Relaxed structures from a DFT study of these cases:
- an N vacancy with added H near the interface of SiO2 on the polar faces of GaN
- an N vacancy near the interface of SiO2 on the polar faces of GaN

They can include metastable forms and reference structures, such as a clean host or a free molecule. Learned potentials proposed many of the starting structures, and made any amorphous part.

A periodic cell (Ga79H7N74O73Si33, charge +4), relaxed in r2SCAN:
266
Lattice="11.4786 0 0 -0.4415 11.4701 0 0.483 -0.349 25.1699" pbc="T T T"
N 2.301 8.855 0.436
N 8.457 7.2 0.513
N 4.595 11.115 0.595
N 9.382 4.184 0.728
N 3.219 5.741 0.711
N 0.122 6.487 0.705
N 5.406 8.017 0.673
N 1.888 0.464 0.85
N 1.015 3.47 0.844
N 6.244 4.887 0.768
N 10.709 9.568 0.821
N 7.723 10.359 0.848
N 10.318 1.185 0.907
N 7.194 1.925 0.896
N 4.104 2.726 0.964
Ga 8.01 5.434 1.228
Ga 1.882 7.074 1.23
Ga 10.258 7.741 1.2
Ga 4.07 9.355 1.184
Ga 3.718 0.882 1.311
Ga 11.137 4.746 1.319
Ga 4.987 6.218 1.338
Ga 7.189 8.558 1.278
Ga 1.029 10.095 1.291
Ga 6.753 0.11 1.353
Ga 8.976 2.416 1.401
Ga 2.766 4.005 1.414
Ga 0.566 1.704 1.476
Ga 5.873 3.178 1.497
Ga 9.454 10.889 1.474
N 1.899 7.054 3.245
N 10.261 7.788 3.226
N 4.09 9.323 3.219
N 6.746 0.126 3.347
N 3.675 0.893 3.331
N 11.167 4.727 3.314
N 8.058 5.498 3.317
N 4.971 6.271 3.308
N 7.174 8.552 3.267
N 1.021 10.076 3.279
N 0.582 1.678 3.418
N 8.947 2.42 3.391
N 5.859 3.181 3.436
N 2.774 3.982 3.369
N 9.413 10.842 3.422
Ga 8.515 7.314 3.837
Ga 1.913 0.379 3.937
Ga 9.411 4.207 3.862
Ga 6.263 4.987 3.891
Ga 3.204 5.777 3.923
Ga 0.127 6.536 3.852
Ga 5.403 8.061 3.892
Ga 2.348 8.824 3.902
Ga 10.749 9.55 3.916
Ga 7.628 10.328 3.943
Ga 4.537 11.083 3.933
Ga 10.296 1.159 3.994
Ga 7.181 1.895 3.985
Ga 4.074 2.672 3.979
Ga 1.016 3.465 3.964
N 1.891 0.386 5.923
N 1.012 3.451 5.921
N 9.403 4.217 5.919
N 6.283 4.996 5.93
N 3.23 5.763 5.903
N 0.127 6.537 5.863
N 8.51 7.315 5.886
N 5.421 8.047 5.906
N 2.349 8.834 5.893
N 10.746 9.56 5.903
N 7.626 10.328 5.94
N 4.54 11.091 5.932
N 10.286 1.155 5.975
N 7.165 1.919 5.958
N 4.083 2.693 5.967
Ga 8.067 5.511 6.064
Ga 11.197 4.747 6.448
Ga 3.645 0.888 6.537
Ga 0.592 1.667 6.546
Ga 8.932 2.415 6.488
Ga 5.851 3.208 6.54
Ga 2.759 3.991 6.535
Ga 1.91 7.05 6.472
Ga 10.283 7.8 6.493
Ga 7.167 8.559 6.539
Ga 1.018 10.086 6.547
Ga 9.411 10.813 6.52
Ga 6.737 0.129 6.553
Ga 4.974 6.282 6.551
Ga 4.104 9.316 6.556
N 11.207 4.741 8.412
N 1.914 7.062 8.421
N 3.626 0.888 8.519
N 0.58 1.665 8.543
N 8.901 2.428 8.462
N 5.846 3.234 8.533
N 2.73 4.009 8.508
N 10.25 7.797 8.485
N 7.165 8.558 8.543
N 9.419 10.789 8.508
N 6.735 0.163 8.55
N 4.988 6.278 8.558
N 4.124 9.31 8.559
N 1.016 10.098 8.555
Ga 10.27 1.121 9.037
Ga 9.64 4.016 9.048
Ga 0.165 6.545 9.003
Ga 4.008 2.679 9.09
Ga 2.331 8.805 9.143
Ga 4.515 11.118 9.142
Ga 1.894 0.395 9.246
Ga 7.146 1.952 9.173
Ga 1.019 3.433 9.191
Ga 3.14 5.792 9.186
Ga 5.428 8.04 9.249
Ga 10.781 9.574 9.219
Ga 7.641 10.401 9.171
Ga 8.595 7.682 9.358
Ga 5.837 4.871 9.452
N 9.299 4.52 10.826
N 10.189 1.147 10.936
N 0.208 6.537 10.862
N 3.979 2.768 10.98
N 7.071 1.948 11.138
H 8.849 3.66 11.135
N 3.197 5.768 11.114
N 2.332 8.793 11.092
N 7.71 10.386 11.123
N 0.837 3.423 11.215
N 8.491 7.372 11.229
N 4.463 11.133 11.156
N 1.894 0.422 11.301
N 6.154 4.957 11.33
N 5.45 8.059 11.266
N 10.793 9.462 11.273
Ga 4.061 9.321 11.54
Ga 11.132 4.879 11.62
Ga 6.677 0.078 11.731
Ga 9.545 10.822 11.749
Ga 3.697 1.061 11.81
Ga 0.4 1.563 11.777
Ga 2.686 4.003 11.824
Ga 7.916 5.607 11.784
Ga 1.869 7.015 11.812
Ga 10.38 7.588 11.769
Ga 8.747 1.844 11.942
Ga 5.673 3.1 11.885
Ga 4.835 6.304 12.048
Ga 7.192 8.682 11.957
Ga 1.097 10.048 11.955
O 10.601 6.015 13.041
O 10.981 0.323 13.214
O 4.844 2.013 13.253
H 2.673 3.928 13.344
H 1.63 6.927 13.315
O 6.875 0.017 13.485
O 8.224 5.147 13.473
O 9.031 2.005 13.652
O 7.393 9.002 13.714
O 1.491 9.807 13.677
O 4.856 6.368 13.839
Si 9.588 5.516 14.261
Si 9.943 0.881 14.42
Si 7.134 10.419 14.486
O 6.068 3.632 14.848
O 3.215 8.114 14.815
O 8.61 11.071 14.847
Si 4.943 2.444 14.876
O 10.153 4.203 14.959
Si 2.419 9.521 14.964
O 3.577 10.675 14.952
Si 3.954 6.712 15.161
O 9.587 6.821 15.2
O 3.493 2.962 15.324
O 2.833 5.534 15.319
O 10.736 1.664 15.562
O 0.997 3.595 15.717
O 6.109 10.301 15.724
O 5.422 1.227 15.793
O 7.381 5.848 15.948
Si 10.938 3.231 16.004
Si 2.513 4.085 15.976
Si 4.727 11.107 16.031
Si 6.78 4.332 16.156
O 1.578 9.545 16.315
Si 8.519 6.951 16.418
O 4.792 6.853 16.561
O 8.224 8.534 16.628
O 7.906 3.317 16.699
O 10.543 9.863 16.853
O 5.607 4.49 17.258
O 10.344 3.387 17.501
O 2.686 4.154 17.544
Si 0.53 9.585 17.534
Si 9.064 9.647 17.497
O 4.203 10.803 17.512
O 8.153 10.974 17.671
O 9.133 6.442 17.819
Si 5.282 5.973 17.871
Si 8.806 3.215 18.066
O 0.553 8.158 18.31
O 0.949 10.792 18.542
O 6.639 6.464 18.643
O 8.576 1.82 18.812
O 4.098 5.851 18.949
Si 8.032 0.309 18.985
Si 2.785 4.89 18.967
Si 8.16 5.985 19.048
O 9.406 9.183 19.014
Si 4.892 -0.177 19.051
O 6.442 0.255 19.108
O 8.337 4.374 19.098
O 1.486 5.808 19.231
O 4.023 1.165 19.319
Si 1.017 7.307 19.616
O 2.944 3.67 19.984
O 4.061 10.041 20.023
Si 1.218 -0.127 20.07
O 1.653 1.419 20.278
Si 3.136 2.107 20.31
O 2.286 8.06 20.268
O 8.17 11.078 20.332
O 8.628 6.641 20.433
Si 9.453 10.102 20.364
O 10.72 11.093 20.489
O 11.257 7.146 20.669
Si 2.893 9.393 20.952
O 1.718 10.497 21.074
Si 9.79 7.375 21.292
O 9.484 8.955 21.492
O 3.938 2.202 21.711
O 5.379 0.057 22.298
O 3.264 8.961 22.489
Si 4.841 1.474 22.806
O 9.674 6.739 22.814
O 5.753 8.952 23.387
O 4.929 4.466 23.51
O 1.125 7.642 23.504
O 6.05 2.229 23.605
O 11.078 4.561 23.569
O 2.328 5.022 23.558
O 6.973 6.544 23.647
O 1.131 1.204 23.744
O 9.75 2.21 23.662
O 8.374 4.435 23.678
Ga 5.615 10.692 23.726
O 7.798 -0.25 23.816
O 4.271 6.908 23.792
Si 2.284 8.705 23.763
O 9.928 10.635 23.836
Ga 6.61 3.997 23.942
Ga 0.768 5.893 23.883
Si 8.531 7.024 23.917
O 8.325 8.615 23.854
O 1.604 10.187 23.893
O 3.727 0.982 23.963
Ga 10.865 0.88 24.073
Si 9.796 3.756 24.053
Si 3.777 5.378 24.068
Si 5.736 7.55 24.056
Si 2.314 0.268 24.245
Si 8.454 10.157 24.231
H 7.644 1.544 25.037
H 1.513 3.062 24.989
H 11.138 9.356 24.974
H 4.675 2.405 25.116

A periodic cell (Ga79H7N74O73Si33, charge +4), relaxed in r2SCAN:
266
Lattice="11.4786 0 0 -0.4415 11.4701 0 0.483 -0.349 25.1699" pbc="T T T"
N 2.294 8.861 0.409
N 8.462 7.203 0.497
N 4.598 11.127 0.574
N 9.389 4.18 0.706
N 3.215 5.748 0.723
N 0.11 6.489 0.679
N 5.406 8.015 0.678
N 1.888 0.469 0.831
N 1.006 3.467 0.816
N 6.244 4.895 0.785
N 10.708 9.571 0.808
N 7.727 10.373 0.828
N 10.32 1.186 0.885
N 7.202 1.923 0.868
N 4.103 2.723 0.93
Ga 4.058 9.371 1.143
Ga 8.026 5.437 1.197
Ga 1.861 7.089 1.198
Ga 10.259 7.746 1.192
Ga 7.206 8.571 1.242
Ga 6.755 0.113 1.343
Ga 3.716 0.883 1.298
Ga 11.139 4.749 1.304
Ga 4.984 6.221 1.336
Ga 1.026 10.103 1.276
Ga 8.98 2.416 1.387
Ga 2.756 3.987 1.374
Ga 0.563 1.704 1.464
Ga 5.872 3.159 1.459
Ga 9.457 10.896 1.463
N 1.866 7.077 3.208
N 10.261 7.795 3.216
N 7.2 8.568 3.225
N 4.068 9.352 3.175
N 6.748 0.125 3.333
N 3.672 0.901 3.314
N 2.759 3.956 3.327
N 11.173 4.731 3.296
N 8.086 5.505 3.279
N 1.02 10.082 3.263
N 0.579 1.679 3.405
N 8.948 2.422 3.372
N 5.859 3.157 3.399
N 4.964 6.277 3.392
N 9.42 10.849 3.408
Ga 6.324 4.94 3.789
Ga 3.105 5.756 3.822
Ga 8.52 7.322 3.828
Ga 5.423 8.155 3.789
Ga 1.911 0.383 3.932
Ga 9.426 4.202 3.859
Ga 0.107 6.537 3.862
Ga 2.341 8.834 3.893
Ga 10.753 9.557 3.914
Ga 7.641 10.34 3.938
Ga 4.535 11.1 3.928
Ga 10.296 1.164 3.995
Ga 7.19 1.889 3.984
Ga 4.073 2.673 3.969
Ga 1.002 3.461 3.966
N 3.16 5.749 5.825
Ga 4.938 6.307 5.821
N 5.438 8.109 5.827
N 1.898 0.386 5.91
N 7.166 1.931 5.95
N 1.005 3.461 5.92
N 9.401 4.22 5.894
N 6.297 4.991 5.879
N 0.121 6.527 5.871
N 8.512 7.321 5.87
N 2.357 8.83 5.882
N 10.755 9.561 5.893
N 7.634 10.329 5.925
N 4.545 11.093 5.919
N 10.288 1.164 5.968
N 4.087 2.703 5.951
Ga 8.081 5.519 6.058
Ga 3.651 0.89 6.538
Ga 0.601 1.669 6.549
Ga 8.937 2.429 6.511
Ga 2.755 3.982 6.541
Ga 11.176 4.738 6.497
Ga 1.897 7.058 6.486
Ga 10.29 7.805 6.507
Ga 7.18 8.564 6.545
Ga 9.42 10.817 6.522
Ga 6.747 0.133 6.554
Ga 5.851 3.214 6.55
Ga 4.104 9.323 6.564
Ga 1.024 10.088 6.556
H 5.342 6.113 7.856
N 1.934 7.046 8.428
N 6.758 0.146 8.531
N 3.648 0.882 8.506
N 0.618 1.666 8.524
N 8.911 2.432 8.459
N 5.862 3.239 8.531
N 2.746 4.01 8.504
N 11.168 4.718 8.461
N 10.271 7.792 8.484
N 7.185 8.544 8.537
N 9.441 10.784 8.492
N 4.153 9.291 8.552
N 1.039 10.085 8.554
N 5.062 6.245 8.822
Ga 10.303 1.118 9.025
Ga 0.169 6.526 9.031
Ga 4.019 2.667 9.1
Ga 7.161 1.931 9.186
Ga 1.031 3.43 9.219
Ga 9.651 3.951 9.246
Ga 3.136 5.772 9.227
Ga 2.359 8.797 9.168
Ga 10.797 9.573 9.239
Ga 7.671 10.398 9.184
Ga 4.542 11.115 9.154
Ga 1.915 0.388 9.252
Ga 5.473 8.087 9.332
Ga 8.615 7.656 9.364
Ga 5.873 4.75 9.638
N 10.228 1.189 10.897
N 0.235 6.526 10.885
N 4.023 2.767 10.985
N 7.122 1.951 11.126
N 9.359 4.212 11.07
N 3.239 5.766 11.139
N 2.382 8.798 11.112
N 7.748 10.352 11.124
N 4.531 11.154 11.13
N 0.902 3.43 11.236
N 8.515 7.278 11.209
N 1.928 0.414 11.294
N 5.478 8.068 11.316
N 10.791 9.483 11.272
N 6.192 4.91 11.466
Ga 4.111 9.367 11.595
Ga 6.798 0.137 11.739
Ga 8.913 2.386 11.721
Ga 11.144 4.864 11.673
Ga 9.539 10.911 11.728
Ga 3.741 1.042 11.797
Ga 0.425 1.559 11.767
Ga 2.732 3.992 11.848
Ga 8.027 5.454 11.817
Ga 1.903 7.015 11.833
Ga 10.393 7.593 11.771
Ga 5.726 3.038 11.938
Ga 7.249 8.643 11.982
Ga 1.105 10.044 11.954
Ga 4.877 6.304 12.105
O 10.618 6.074 13.072
O 10.972 0.361 13.191
O 4.856 1.986 13.274
H 1.667 6.921 13.333
H 2.766 3.935 13.367
O 8.935 1.994 13.466
O 6.204 11.22 13.454
O 8.209 5.291 13.574
O 7.473 8.911 13.745
O 1.498 9.79 13.674
O 4.822 6.413 13.887
Si 9.837 0.942 14.304
Si 9.614 5.584 14.302
Si 7.097 10.332 14.468
O 8.52 11.119 14.742
Si 4.959 2.415 14.898
O 6.06 3.63 14.866
O 10.184 4.235 14.931
O 3.125 8.08 14.925
Si 2.394 9.523 14.988
O 3.586 10.639 14.958
Si 3.911 6.696 15.213
O 2.826 5.48 15.343
O 9.633 6.838 15.301
O 3.507 2.908 15.369
O 10.604 1.689 15.492
O 0.996 3.509 15.702
O 5.47 1.187 15.783
O 6.117 10.227 15.752
Si 10.914 3.218 15.97
Si 2.5 4.027 15.989
O 7.372 5.864 16.008
Si 4.748 11.069 16.023
Si 6.774 4.339 16.17
O 1.533 9.639 16.322
Si 8.513 6.963 16.466
O 4.76 6.832 16.607
O 7.906 3.324 16.701
O 8.193 8.541 16.663
O 10.496 9.891 16.856
O 5.599 4.472 17.278
O 10.344 3.387 17.48
Si 0.483 9.624 17.533
Si 9.027 9.665 17.512
O 4.208 10.805 17.511
O 2.638 4.115 17.562
O 8.104 10.982 17.684
Si 5.26 5.945 17.903
O 9.111 6.472 17.88
Si 8.812 3.218 18.06
O 0.532 8.183 18.289
O 0.88 10.817 18.568
O 6.605 6.434 18.699
O 8.579 1.826 18.818
Si 4.868 -0.155 19.041
Si 8.002 0.33 18.995
Si 2.737 4.878 18.969
O 4.067 5.813 18.972
O 9.393 9.213 19.029
O 6.41 0.305 19.132
O 8.343 4.366 19.108
Si 8.134 5.974 19.082
O 1.448 5.82 19.209
O 3.97 1.174 19.301
Si 0.992 7.324 19.588
O 2.872 3.674 20.011
O 4.036 10.063 20.018
Si 1.177 -0.123 20.1
O 2.27 8.063 20.245
O 1.623 1.417 20.326
Si 3.101 2.112 20.31
O 8.133 11.092 20.344
Si 9.419 10.121 20.383
O 8.598 6.625 20.475
O 10.685 11.108 20.55
O 11.235 7.176 20.65
Si 2.872 9.395 20.931
O 1.688 10.485 21.081
Si 9.772 7.386 21.287
O 9.44 8.96 21.5
O 3.946 2.213 21.691
O 5.381 0.057 22.277
O 3.256 8.956 22.468
Si 4.842 1.475 22.78
O 9.69 6.752 22.819
O 5.739 8.955 23.404
O 4.919 4.451 23.532
O 11.075 4.554 23.538
O 1.113 7.646 23.486
O 6.056 2.226 23.582
O 9.744 2.205 23.641
O 2.321 5.027 23.574
O 6.974 6.542 23.643
O 1.131 1.213 23.727
O 8.37 4.434 23.681
Si 2.27 8.712 23.736
Ga 5.62 10.703 23.706
O 7.804 -0.246 23.787
O 4.277 6.902 23.788
O 9.934 10.63 23.818
O 3.727 0.982 23.938
Ga 6.609 3.991 23.922
Ga 0.749 5.898 23.856
Si 8.535 7.029 23.907
O 8.306 8.617 23.857
O 1.594 10.194 23.876
Ga 10.866 0.879 24.048
Si 9.798 3.749 24.034
Si 3.772 5.38 24.072
Si 5.738 7.546 24.053
Si 2.313 0.274 24.224
Si 8.458 10.164 24.211
H 7.661 1.531 25.009
H 1.491 3.054 24.96
H 11.135 9.358 24.961
H 4.671 2.393 25.083

A periodic cell (Ga79H7N74O73Si33, charge +4), relaxed in r2SCAN:
266
Lattice="11.4786 0 0 -0.4415 11.4701 0 0.483 -0.349 25.1699" pbc="T T T"
N 2.303 8.84 0.419
N 8.463 7.186 0.5
N 5.412 8.01 0.645
N 4.595 11.09 0.56
N 9.395 4.17 0.702
N 3.218 5.737 0.685
N 0.124 6.473 0.681
N 1.882 0.447 0.829
N 1.014 3.453 0.811
N 6.248 4.869 0.795
N 10.712 9.55 0.805
N 7.737 10.339 0.835
N 10.331 1.161 0.873
N 7.19 1.916 0.915
N 4.118 2.714 0.984
Ga 8.03 5.423 1.202
Ga 1.877 7.064 1.217
Ga 10.264 7.726 1.192
Ga 4.069 9.335 1.167
Ga 6.755 0.077 1.308
Ga 3.716 0.853 1.26
Ga 11.145 4.736 1.301
Ga 4.981 6.221 1.309
Ga 7.196 8.54 1.265
Ga 1.03 10.078 1.276
Ga 9 2.401 1.355
Ga 2.755 4.003 1.371
Ga 0.57 1.691 1.46
Ga 5.88 3.168 1.531
Ga 9.465 10.874 1.463
N 1.898 7.042 3.234
N 10.271 7.775 3.217
N 4.092 9.307 3.203
N 6.75 0.075 3.299
N 3.668 0.848 3.28
N 8.988 2.408 3.339
N 2.747 3.991 3.326
N 11.168 4.722 3.289
N 8.085 5.492 3.279
N 4.958 6.278 3.277
N 7.18 8.526 3.254
N 1.022 10.055 3.262
N 0.596 1.671 3.401
N 9.422 10.83 3.408
N 5.862 3.164 3.547
Ga 6.293 5.054 3.807
Ga 8.531 7.306 3.838
Ga 1.907 0.35 3.926
Ga 7.273 1.802 3.891
Ga 3.965 2.629 3.877
Ga 9.424 4.194 3.851
Ga 3.201 5.773 3.917
Ga 0.13 6.521 3.861
Ga 5.406 8.059 3.894
Ga 2.35 8.81 3.899
Ga 10.756 9.535 3.915
Ga 7.642 10.295 3.934
Ga 4.541 11.062 3.917
Ga 10.319 1.142 3.991
Ga 0.997 3.465 3.962
Ga 5.836 3.139 5.795
N 1.897 0.371 5.903
N 7.218 1.866 5.878
N 4.024 2.664 5.886
N 1.007 3.456 5.915
N 9.409 4.205 5.878
N 6.293 4.994 5.891
N 3.242 5.756 5.894
N 0.131 6.517 5.869
N 8.517 7.298 5.884
N 5.432 8.029 5.902
N 2.358 8.823 5.884
N 10.754 9.549 5.892
N 7.637 10.311 5.921
N 4.552 11.082 5.907
N 10.296 1.153 5.962
Ga 8.085 5.495 6.068
Ga 3.65 0.865 6.531
Ga 0.608 1.663 6.544
Ga 8.95 2.424 6.5
Ga 2.753 3.994 6.533
Ga 11.181 4.733 6.494
Ga 1.913 7.043 6.482
Ga 10.294 7.792 6.509
Ga 9.421 10.806 6.52
Ga 6.749 0.11 6.551
Ga 4.981 6.268 6.567
Ga 7.177 8.549 6.551
Ga 4.113 9.306 6.559
Ga 1.024 10.075 6.554
H 6.042 3.674 7.787
N 8.91 2.446 8.446
N 1.918 7.064 8.426
N 6.759 0.175 8.524
N 3.653 0.905 8.494
N 0.617 1.675 8.519
N 2.738 4.021 8.494
N 11.164 4.726 8.458
N 10.268 7.801 8.486
N 7.184 8.562 8.543
N 4.141 9.321 8.547
N 9.436 10.793 8.491
N 5.012 6.285 8.57
N 1.033 10.101 8.551
N 5.88 3.316 8.724
Ga 10.305 1.124 9.022
Ga 0.164 6.536 9.03
Ga 4 2.692 9.095
Ga 4.543 11.135 9.148
Ga 1.918 0.4 9.249
Ga 7.19 1.939 9.208
Ga 1.028 3.44 9.214
Ga 9.65 3.962 9.247
Ga 3.147 5.804 9.195
Ga 2.351 8.813 9.159
Ga 10.794 9.583 9.239
Ga 7.664 10.407 9.184
Ga 5.445 8.061 9.268
Ga 8.611 7.67 9.364
Ga 5.8 4.974 9.646
N 10.225 1.206 10.894
N 0.233 6.538 10.885
N 4.014 2.777 10.976
N 7.123 1.969 11.136
N 9.354 4.228 11.068
N 3.252 5.778 11.115
N 2.378 8.814 11.102
N 7.743 10.373 11.124
N 4.534 11.173 11.121
N 0.899 3.443 11.231
N 8.517 7.296 11.21
N 1.93 0.427 11.292
N 5.475 8.071 11.278
N 10.789 9.498 11.271
N 6.178 4.973 11.467
Ga 4.115 9.378 11.554
Ga 6.795 0.157 11.748
Ga 8.915 2.404 11.731
Ga 11.143 4.877 11.673
Ga 9.536 10.925 11.726
Ga 3.744 1.058 11.797
Ga 0.425 1.571 11.763
Ga 2.731 4.011 11.836
Ga 8.023 5.476 11.818
Ga 1.909 7.026 11.813
Ga 10.394 7.608 11.773
Ga 5.717 3.077 11.9
Ga 7.238 8.658 11.964
Ga 1.105 10.056 11.954
Ga 4.864 6.342 12.127
O 10.62 6.084 13.075
O 10.971 0.373 13.187
O 4.863 2.014 13.256
H 1.7 6.92 13.318
H 2.767 3.967 13.356
O 8.935 2.002 13.472
O 6.196 11.239 13.46
O 8.215 5.285 13.572
O 7.449 8.919 13.732
O 1.49 9.792 13.675
O 4.803 6.447 13.904
Si 9.836 0.945 14.305
Si 9.617 5.586 14.303
Si 7.088 10.34 14.464
O 8.519 11.118 14.732
Si 4.96 2.428 14.884
O 6.058 3.644 14.865
O 10.192 4.24 14.934
O 3.089 8.082 14.965
Si 2.381 9.536 14.996
O 3.583 10.641 14.958
Si 3.893 6.708 15.236
O 9.629 6.841 15.303
O 3.505 2.913 15.357
O 2.821 5.48 15.363
O 10.601 1.69 15.496
O 0.997 3.505 15.718
O 5.467 1.196 15.767
O 6.114 10.237 15.753
Si 10.913 3.219 15.976
Si 2.502 4.022 15.999
O 7.367 5.869 16.009
Si 4.744 11.08 16.021
Si 6.77 4.345 16.173
O 1.52 9.681 16.327
Si 8.51 6.964 16.469
O 4.751 6.839 16.624
O 7.901 3.328 16.703
O 8.188 8.542 16.667
O 10.488 9.898 16.862
O 5.597 4.476 17.282
O 10.339 3.387 17.484
Si 0.476 9.637 17.54
Si 9.02 9.667 17.518
O 4.205 10.829 17.512
O 2.652 4.096 17.574
O 8.094 10.98 17.691
Si 5.256 5.946 17.914
O 9.107 6.472 17.883
Si 8.806 3.218 18.062
O 0.537 8.19 18.286
O 0.867 10.825 18.583
O 6.603 6.436 18.706
O 8.575 1.826 18.821
Si 4.864 -0.147 19.048
Si 7.998 0.33 19.003
Si 2.738 4.87 18.977
O 4.068 5.805 18.986
O 9.392 9.215 19.035
O 6.406 0.309 19.145
O 8.338 4.365 19.111
Si 8.132 5.973 19.085
O 1.449 5.82 19.198
O 3.969 1.18 19.326
Si 0.993 7.323 19.583
O 2.865 3.675 20.032
O 4.031 10.064 20.016
Si 1.172 -0.122 20.118
O 2.27 8.059 20.246
Si 3.097 2.114 20.337
O 1.62 1.416 20.35
Si 9.416 10.118 20.392
O 8.131 11.091 20.351
O 8.599 6.621 20.479
O 11.235 7.173 20.645
O 10.681 11.107 20.571
Si 2.872 9.391 20.932
O 1.686 10.479 21.09
Si 9.775 7.38 21.289
O 9.44 8.952 21.504
O 3.935 2.211 21.724
O 5.378 0.061 22.287
O 3.262 8.952 22.468
Si 4.837 1.472 22.809
O 9.697 6.741 22.82
O 5.764 8.931 23.336
O 4.937 4.454 23.512
O 11.083 4.54 23.537
O 2.33 5.012 23.535
O 1.125 7.628 23.486
O 6.045 2.214 23.63
O 6.98 6.519 23.638
O 1.135 1.19 23.71
O 9.747 2.19 23.652
O 8.376 4.419 23.679
Si 2.284 8.691 23.74
Ga 5.616 10.667 23.69
O 7.794 -0.263 23.83
O 4.279 6.899 23.766
O 9.927 10.612 23.811
Ga 6.615 3.982 23.938
Ga 0.764 5.88 23.854
Si 8.539 7.011 23.907
O 8.306 8.597 23.853
O 1.602 10.171 23.88
Ga 10.871 0.856 24.035
O 3.73 0.972 23.972
Si 9.805 3.738 24.031
Si 3.777 5.373 24.043
Si 5.746 7.538 24.025
Si 2.311 0.252 24.225
Si 8.458 10.139 24.22
H 1.499 3.041 24.955
H 11.141 9.334 24.958
H 7.604 1.562 25.056
H 4.738 2.404 25.139
